Simulation summary

compound; symmetry; system; theory; remark; result
Pt4In3Tl; Fmmm, no. 69; -; rev-vdW-DF2; -; mean density of states in a window of roughly ±0.2 eV centred on E_F 0.393 states/eV per atom
IrNi3Ge2Si2; Pm, no. 6; under uniaxial strain of -2.4% in the [001] direction; PBEsol; -; atomic volume 13.0 Å³ per atom
HfZr3O8; I-42m, no. 121; (100)-plane biaxial strain: +1.5%; HSE06+BSE; -; "R(589 nm) 15.58 %; refractive index n (λ = 589 nm) 2.304"
Ga5NAs3Bi; R3m; -; PET-OMat-S (machine-learned potential); -; lowest zone-center optical phonon frequency (negative if imaginary) 27.31 cm-1
MgHf3N4; I4/mmm, no. 139; -; r2SCAN; doubtful; unit-cell parameter c 8.975 Å
Rb2CaSe2O8; R-3m, no. 166; -; HSE06; -; electron effective mass 0.48 m_0
ScHfIrCo; F-43m, no. 216; (110)-plane biaxial strain: -2%; PBEsol; -; atomic volume 15.6 Å³ per atom
Cs2NaLi2Br5; P1; P1 order; LDA; -; calculated band-gap energy 4.01 eV
YAgAl; P-6m2; -; PET-OMat-S (machine-learned potential); without LO-TO splitting; maximum zone-center phonon frequency (no LO-TO splitting) 268 cm-1
Cs2NiBrCl5; I4mm; +1.2% biaxial strain in the (001) plane; HSE06; -; calculated band-gap energy 1.74 eV
n-butane (C4H10); -; (001)-plane biaxial strain: -1.2%; MGGAC; doubtful; electron effective mass 2.21 m_0
SrAgAl; P-62m; -; PET-MAD-S 1.6 (machine-learned potential); -; atomic volume 25.1 Å³ per atom